DFT results

## FeSbP [Pmn21]
SevenNet-l3i5 (machine-learned potential) results
formation energy from the elements: -0.22 eV atom⁻¹